Relaxed structures from a DFT study of the step TaCl5 → TaCl4* + Cl* on bare Ru(0001)

They can include metastable forms, forms that only their symmetry keeps from distorting, and reference structures, such as a clean host or a free molecule. Many lattices were held, and may come from another functional. Learned potentials proposed many of the starting structures, and made any amorphous part.

A slab (5 Cl, 64 Ru and 1 Ta atoms), relaxed in r2SCAN+rVV10 with the first 32 atoms held:
70
Lattice="10.788 0 0 -5.394 9.3427 0 0 0 20" pbc="T T F"
Ru 0 1.557 4.75
Ru 2.697 1.557 4.75
Ru 5.394 1.557 4.75
Ru 8.091 1.557 4.75
Ru -1.348 3.893 4.75
Ru 1.348 3.893 4.75
Ru 4.045 3.893 4.75
Ru 6.743 3.893 4.75
Ru -2.697 6.228 4.75
Ru 0 6.228 4.75
Ru 2.697 6.228 4.75
Ru 5.394 6.228 4.75
Ru -4.045 8.564 4.75
Ru -1.348 8.564 4.75
Ru 1.348 8.564 4.75
Ru 4.045 8.564 4.75
Ru 1.348 0.779 6.876
Ru 4.045 0.779 6.876
Ru 6.743 0.779 6.876
Ru 9.44 0.779 6.876
Ru 0 3.114 6.876
Ru 2.697 3.114 6.876
Ru 5.394 3.114 6.876
Ru 8.091 3.114 6.876
Ru -1.348 5.45 6.876
Ru 1.348 5.45 6.876
Ru 4.045 5.45 6.876
Ru 6.743 5.45 6.876
Ru -2.697 7.786 6.876
Ru 0 7.786 6.876
Ru 2.697 7.786 6.876
Ru 5.394 7.786 6.876
Ru -1.35 3.896 8.949
Ru 0.013 1.545 8.984
Ru 8.108 1.549 9.002
Ru 2.694 1.555 9.019
Ru 5.404 1.553 9.003
Ru 1.362 3.887 9.003
Ru 4.056 3.888 9
Ru 6.746 3.882 9.008
Ru -2.691 6.232 9.011
Ru 0.016 6.217 9.008
Ru 2.694 6.219 9.005
Ru 5.407 6.222 9.002
Ru -4.024 8.56 9.008
Ru -1.336 8.557 9.014
Ru 1.355 8.56 9.001
Ru 4.052 8.567 9.001
Ru 4.077 0.745 11.039
Ru 6.745 0.784 11.044
Ru 9.413 0.813 11.047
Ru 5.438 3.11 11.035
Ru 8.103 3.111 11.046
Ru -1.37 5.446 11.037
Ru 6.78 5.421 11.039
Ru 4.08 5.467 11.046
Ru -2.66 7.77 11.041
Ru -0.012 7.797 11.041
Ru 5.403 7.761 11.04
Ru 1.357 0.752 11.11
Ru -0.052 3.102 11.068
Ru 2.769 3.096 11.101
Ru 1.325 5.464 11.117
Ru 2.717 7.797 11.057
Cl 4.089 7.024 12.989
Ta 0.795 3.083 13.3
Cl 3.234 3.085 13.494
Cl 1.055 0.676 13.568
Cl 1.018 5.484 13.582
Cl -1.02 3.055 14.71

A slab (5 Cl, 64 Ru and 1 Ta atoms), relaxed in rev-vdW-DF2 with the first 32 atoms held:
70
Lattice="10.788 0 0 -5.394 9.3427 0 0 0 20" pbc="T T F"
Ru 0 1.557 4.75
Ru 2.697 1.557 4.75
Ru 5.394 1.557 4.75
Ru 8.091 1.557 4.75
Ru -1.348 3.893 4.75
Ru 1.348 3.893 4.75
Ru 4.045 3.893 4.75
Ru 6.743 3.893 4.75
Ru -2.697 6.228 4.75
Ru 0 6.228 4.75
Ru 2.697 6.228 4.75
Ru 5.394 6.228 4.75
Ru -4.045 8.564 4.75
Ru -1.348 8.564 4.75
Ru 1.348 8.564 4.75
Ru 4.045 8.564 4.75
Ru 1.348 0.779 6.876
Ru 4.045 0.779 6.876
Ru 6.743 0.779 6.876
Ru 9.44 0.779 6.876
Ru 0 3.114 6.876
Ru 2.697 3.114 6.876
Ru 5.394 3.114 6.876
Ru 8.091 3.114 6.876
Ru -1.348 5.45 6.876
Ru 1.348 5.45 6.876
Ru 4.045 5.45 6.876
Ru 6.743 5.45 6.876
Ru -2.697 7.786 6.876
Ru 0 7.786 6.876
Ru 2.697 7.786 6.876
Ru 5.394 7.786 6.876
Ru 0.011 1.545 8.991
Ru 8.108 1.549 9.006
Ru 2.693 1.557 9.026
Ru 5.402 1.554 9.006
Ru -1.351 3.897 8.955
Ru 1.36 3.888 9.01
Ru 4.054 3.889 9.005
Ru 6.744 3.883 9.012
Ru -2.692 6.232 9.016
Ru 0.014 6.218 9.014
Ru 2.693 6.22 9.012
Ru 5.405 6.222 9.009
Ru -4.026 8.561 9.013
Ru -1.338 8.559 9.019
Ru 1.354 8.561 9.006
Ru 4.051 8.568 9.006
Ru 5.437 3.111 11.049
Ru 4.076 0.747 11.055
Ru 1.357 0.755 11.127
Ru 6.745 0.783 11.06
Ru 9.41 0.814 11.064
Ru -0.051 3.103 11.079
Ru 2.764 3.098 11.115
Ru 8.101 3.111 11.06
Ru -1.371 5.445 11.051
Ru 6.779 5.423 11.055
Ru 1.325 5.462 11.135
Ru 4.078 5.463 11.064
Ru -2.663 7.771 11.057
Ru -0.011 7.799 11.057
Ru 2.711 7.801 11.073
Ru 5.405 7.764 11.056
Cl 4.085 7.023 12.998
Ta 0.816 3.075 13.321
Cl 3.261 3.083 13.501
Cl 1.077 0.662 13.583
Cl 1.029 5.485 13.595
Cl -1.014 3.046 14.723

A slab (5 Cl, 64 Ru and 1 Ta atoms), relaxed in PBEsol with the first 32 atoms held:
70
Lattice="10.788 0 0 -5.394 9.3427 0 0 0 20" pbc="T T F"
Ru 0 1.557 4.75
Ru 2.697 1.557 4.75
Ru 5.394 1.557 4.75
Ru 8.091 1.557 4.75
Ru -1.348 3.893 4.75
Ru 1.348 3.893 4.75
Ru 4.045 3.893 4.75
Ru 6.743 3.893 4.75
Ru -2.697 6.228 4.75
Ru 0 6.228 4.75
Ru 2.697 6.228 4.75
Ru 5.394 6.228 4.75
Ru -4.045 8.564 4.75
Ru -1.348 8.564 4.75
Ru 1.348 8.564 4.75
Ru 4.045 8.564 4.75
Ru 1.348 0.779 6.876
Ru 4.045 0.779 6.876
Ru 6.743 0.779 6.876
Ru 9.44 0.779 6.876
Ru 0 3.114 6.876
Ru 2.697 3.114 6.876
Ru 5.394 3.114 6.876
Ru 8.091 3.114 6.876
Ru -1.348 5.45 6.876
Ru 1.348 5.45 6.876
Ru 4.045 5.45 6.876
Ru 6.743 5.45 6.876
Ru -2.697 7.786 6.876
Ru 0 7.786 6.876
Ru 2.697 7.786 6.876
Ru 5.394 7.786 6.876
Ru -1.351 3.898 8.931
Ru 0.012 1.544 8.97
Ru 8.107 1.549 8.981
Ru 2.694 1.555 9
Ru 5.403 1.554 8.983
Ru 1.361 3.888 8.985
Ru 4.056 3.889 8.979
Ru 6.744 3.883 8.986
Ru -2.692 6.233 8.99
Ru 0.016 6.217 8.991
Ru 2.692 6.219 8.987
Ru 5.406 6.223 8.982
Ru -4.025 8.561 8.989
Ru -1.338 8.557 8.992
Ru 1.354 8.56 8.981
Ru 4.052 8.568 8.981
Ru 4.077 0.742 11.005
Ru 6.744 0.784 11.008
Ru 9.408 0.817 11.015
Ru -0.058 3.101 11.024
Ru 5.439 3.112 11
Ru 8.102 3.112 11.008
Ru -1.372 5.446 11.002
Ru 6.78 5.42 11.002
Ru 4.08 5.469 11.014
Ru -2.659 7.771 11.006
Ru -0.014 7.799 11.007
Ru 2.717 7.797 11.023
Ru 5.401 7.762 11.008
Ru 1.355 0.757 11.082
Ru 2.77 3.095 11.063
Ru 1.322 5.46 11.089
Cl 4.079 7.02 12.901
Ta 0.849 3.074 13.246
Cl 3.272 3.066 13.407
Cl 1.091 0.674 13.496
Cl 1.068 5.469 13.508
Cl -0.9 3.059 14.726
